Task: estimate the r2SCAN + spin-orbit coupling result for rhombohedral Mn3Cr3S8 [R-3m].
Answer: orbital magnetic moment of chromium with spins along c -0.017 Bohr magnetons and m_L(Cr) with spins along the a direction -0.017 Bohr magnetons

Task: estimate the r2SCAN + spin-orbit coupling result for WCr2B4 [Immm].
Answer: orbital moment per W atom for M ∥ [1 0 −0.80] -0.003 Bohr magnetons and orbital moment per Cr atom for M ∥ [1 0 −0.80] 0.017 Bohr magnetons

Q: What does r2SCAN + spin-orbit coupling give for tetragonal Mn2Pd9Ga [P4/mmm]?
A: The orbital magnetic moment of manganese with spins along c is 0.013 Bohr magnetons and the m_L(Mn) with spins along the a direction is 0.014 Bohr magnetons.

Task: estimate the r2SCAN + spin-orbit coupling result for tetragonal CrMn2Fe [P4/mmm].
Answer: orbital magnetic moment of chromium with spins along c -0.010 Bohr magnetons, orbital magnetic moment of manganese with spins along c 0.011 Bohr magnetons, orbital magnetic moment of iron with spins along c 0.003 Bohr magnetons, m_L(Cr) with spins along the a direction -0.013 Bohr magnetons and m_L(Mn) with spins along the a direction 0.012 Bohr magnetons